DFT results

The Clᵢ defect in Co₁₄Ni [P4₂/mnm] was studied in DFT (r2SCAN), where its E_bind (single Cl interstitial) equals -3.57 eV, its ΔV on adding one Cl atom equals 18.8 Å³ and its change in total magnetization of the cell upon insertion of one Cl atom equals -0.42 μB. The Clᵢ defect in Ti₂GeSi₃ [C222₁] was studied in DFT (r2SCAN) (remark: with the framework broken), where its E_bind (single Cl interstitial) equals -3.99 eV. Within DFT (r2SCAN), the Clᵢ defect in Sc₄HfN₄ [R3̄m] is found to have an E_bind (single Cl interstitial) of 2.57 eV, a ΔV on adding one Cl atom of 10.6 Å³ and a change in total magnetization of the cell upon insertion of one Cl atom of 0.00 μB. Within r²SCAN+rVV10, interstitial Cl in VTe4 [P4/mcc] (remark: with the framework broken) is found to have an E_bind (single Cl interstitial) of -0.38 eV. The Clᵢ defect in AlHf₄N₃ [P6₃/mmc] was studied in DFT (r2SCAN), where its E_bind (single Cl interstitial) equals -0.90 eV, its ΔV on adding one Cl atom equals 14.2 Å³ and its change in total magnetization of the cell upon insertion of one Cl atom equals 0.00 μB. The Clᵢ defect in Mg₂Cd₃In₆ [P1̄] was studied in DFT (r2SCAN) (remark: with the framework broken), where its E_bind (single Cl interstitial) equals 1.52 eV. The Clᵢ defect in Hf₃MoC₄ [R3̄m] was studied in DFT (r2SCAN) (remark: with one C atom pushed out of its site, with the framework broken), where its E_bind (single Cl interstitial) equals -2.16 eV. The Clᵢ defect in LaNi₂ZnAl₄ [Immm] was studied in DFT (r2SCAN), where its E_bind (single Cl interstitial) equals -0.33 eV, its ΔV on adding one Cl atom equals 27.9 Å³ and its change in total magnetization of the cell upon insertion of one Cl atom equals 0.00 μB. The Clᵢ defect in Mo₃Si₄ [I4/mmm] was studied in DFT (r2SCAN) (remark: with the framework broken), where its E_bind (single Cl interstitial) equals -6.40 eV. Within DFT (r2SCAN), the Clᵢ defect in Pd₇SnP₂ [I4/mmm] (remark: in a cell of 20 atoms) is found to have an E_bind (single Cl interstitial) of -0.53 eV and a ΔV on adding one Cl atom of 26.6 Å³. Within DFT (r2SCAN), the Clᵢ defect in BiInO₄ [Cmmm] is found to have an E_bind (single Cl interstitial) of -2.75 eV, a ΔV on adding one Cl atom of 21.5 Å³ and a change in total magnetization of the cell upon insertion of one Cl atom of 0.00 μB. The Clᵢ defect in Sc₃Ru₂Zn [P4/mmm] was studied in DFT (r2SCAN), where its E_bind (single Cl interstitial) equals -0.23 eV, its ΔV on adding one Cl atom equals 25.5 Å³ and its change in total magnetization of the cell upon insertion of one Cl atom equals 0.00 μB. Within r²SCAN+rVV10, the Clᵢ defect in HgCd₃Te₄ [I4̄2m] (remark: may include the filling of a band) is found to have an E_bind (single Cl interstitial) of -0.38 eV. The Clᵢ defect in BaMg₃Ga₂ [C2/m] was studied in DFT (r2SCAN), where its E_bind (single Cl interstitial) equals 2.07 eV, its ΔV on adding one Cl atom equals 29.6 Å³ and its change in total magnetization of the cell upon insertion of one Cl atom equals 0.00 μB. Within DFT (r2SCAN), the Clᵢ defect in Sc₃GaN [Pm3̄m] is found to have an E_bind (single Cl interstitial) of -1.00 eV, a ΔV on adding one Cl atom of 17.9 Å³ and a change in total magnetization of the cell upon insertion of one Cl atom of 0.00 μB. Within DFT (r2SCAN), the Clᵢ defect in Hf₈N₅ [P4̄m2] is found to have an E_bind (single Cl interstitial) of -0.64 eV, a ΔV on adding one Cl atom of 10.3 Å³ and a change in total magnetization of the cell upon insertion of one Cl atom of 0.00 μB. Within DFT (r2SCAN), the Clᵢ defect in HfGe [Pnma] is found to have an E_bind (single Cl interstitial) of -3.49 eV, a ΔV on adding one Cl atom of 24.3 Å³ and a change in total magnetization of the cell upon insertion of one Cl atom of 0.00 μB. The Clᵢ defect in Zr₃Cu₄Ge₆ [I4/mmm] was studied in DFT (r2SCAN) (remark: with the framework broken), where its E_bind (single Cl interstitial) equals -2.71 eV. Within DFT (r2SCAN), the Clᵢ defect in MnNi₅ [Cmmm] (remark: with the framework broken) is found to have an E_bind (single Cl interstitial) of -3.65 eV. The Clᵢ defect in Lu₂ZrO₅ [Cmcm] was studied in DFT (r2SCAN), where its E_bind (single Cl interstitial) equals -1.15 eV, its ΔV on adding one Cl atom equals 2.3 Å³ and its change in total magnetization of the cell upon insertion of one Cl atom equals 1 μB. Within r²SCAN+rVV10, interstitial Cl in Sc4Bi3Te [Cmmm] (remark: sensitive to the k-mesh) is found to have an E_bind (single Cl interstitial) of -0.30 eV. The Clᵢ defect in Hf₅Si₄ [P4₁2₁2] was studied in DFT (r2SCAN), where its E_bind (single Cl interstitial) equals -1.50 eV, its ΔV on adding one Cl atom equals 20.8 Å³ and its change in total magnetization of the cell upon insertion of one Cl atom equals 0.00 μB. The Clᵢ defect in orthorhombic nickel monosilicide [Pnma] was studied in DFT (r2SCAN) (remark: with the framework broken), where its E_bind (single Cl interstitial) equals -4.67 eV. The Clᵢ defect in V₅C₂ [C2/c] was studied in DFT (r2SCAN) (remark: with one C atom pushed out of its site, with the framework broken), where its E_bind (single Cl interstitial) equals -1.27 eV.